Q: What does MACE-MPA-0 (machine-learned potential) give for Cu4ZrS4 [I-42m] (remark: without LO-TO splitting)?
A: The highest optical phonon frequency at Γ is 409 cm-1.